AsGeSe in Pnna by DD-r²SCANH with spin-orbit coupling -> offset of the lowest direct gap above the band gap computed with DD-r²SCANH 0.10 eV
ScIn3S6 in R3 by DD-r²SCANH with spin-orbit coupling -> offset of the lowest direct gap above the band gap computed with DD-r²SCANH 0.12 eV
AsCdInS in R3m by DD-r²SCANH with spin-orbit coupling -> offset of the lowest direct gap above the band gap computed with DD-r²SCANH 0.00 eV
Zn2VN3 (zinc vanadium nitride) in Cmc2_1 by DD-r²SCANH with spin-orbit coupling -> offset of the lowest direct gap above the band gap computed with DD-r²SCANH 0.17 eV
alpha-GeSe in Pnma by DD-r²SCANH with spin-orbit coupling -> offset of the lowest direct gap above the band gap computed with DD-r²SCANH 0.00 eV
Y2ZrO5 (yttrium zirconium oxide) in Pnma by DD-r²SCANH with spin-orbit coupling -> offset of the lowest direct gap above the band gap computed with DD-r²SCANH 0.00 eV
ZnBe2Te3 (zinc beryllium telluride) in Cc by DD-r²SCANH with spin-orbit coupling -> offset of the lowest direct gap above the band gap computed with DD-r²SCANH 0.45 eV
rhombohedral AlLaO3 by DD-r²SCANH with spin-orbit coupling -> offset of the lowest direct gap above the band gap computed with DD-r²SCANH 0.00 eV
GaS2 (gallium sulfide) in P-1 by DD-r²SCANH with spin-orbit coupling -> offset of the lowest direct gap above the band gap computed with DD-r²SCANH 0.03 eV
ScAl3N4 in Amm2 by DD-r²SCANH -> offset of the lowest direct gap above the band gap computed with DD-r²SCANH 0.26 eV
YSc3O6 (yttrium scandium oxide) in Ia-3 by DD-r²SCANH with spin-orbit coupling -> offset of the lowest direct gap above the band gap computed with DD-r²SCANH 0.06 eV
chalcopyrite As2MgSi in I-42d by DD-r²SCANH with spin-orbit coupling -> offset of the lowest direct gap above the band gap computed with DD-r²SCANH 0.00 eV
Sr2NbN3 (strontium niobium nitride) in C2/c by DD-r²SCANH with spin-orbit coupling -> offset of the lowest direct gap above the band gap computed with DD-r²SCANH 0.10 eV
ordered Ta0.75Nb0.25VO5 in Pm by DD-r²SCANH with spin-orbit coupling -> offset of the lowest direct gap above the band gap computed with DD-r²SCANH 0.03 eV
Cs2LiNbS4 (cesium lithium niobium sulfide) in Fddd by DD-r²SCANH with spin-orbit coupling -> offset of the lowest direct gap above the band gap computed with DD-r²SCANH 0.00 eV
ordered Mg0.5Cd0.5SiP2 in I-4 by DD-r²SCANH with spin-orbit coupling -> offset of the lowest direct gap above the band gap computed with DD-r²SCANH 0.00 eV
Ga2AlTe3 (gallium aluminum telluride) in C2/m by DD-r²SCANH with spin-orbit coupling -> offset of the lowest direct gap above the band gap computed with DD-r²SCANH 0.05 eV
ordered CuInSe0.5S1.5 in C2 by DD-r²SCANH with spin-orbit coupling -> offset of the lowest direct gap above the band gap computed with DD-r²SCANH 0.00 eV
γ-CuBr in F-43m by DD-r²SCANH with spin-orbit coupling -> offset of the lowest direct gap above the band gap computed with DD-r²SCANH 0.00 eV
delafossite CuN2Ta by DD-r²SCANH with spin-orbit coupling -> offset of the lowest direct gap above the band gap computed with DD-r²SCANH 0.26 eV
K2Cu2ThS4 in C2/m by DD-r²SCANH with spin-orbit coupling -> offset of the lowest direct gap above the band gap computed with DD-r²SCANH 0.00 eV
ordered BiOBr0.5Cl0.5 in P4/nmm by DD-r²SCANH with spin-orbit coupling -> offset of the lowest direct gap above the band gap computed with DD-r²SCANH 0.32 eV
CuZn2GaTe4 in I-42m by DD-r²SCANH with spin-orbit coupling -> offset of the lowest direct gap above the band gap computed with DD-r²SCANH 0.03 eV
Na6O6Te in P2_1/c by DD-r²SCANH with spin-orbit coupling -> offset of the lowest direct gap above the band gap computed with DD-r²SCANH 0.00 eV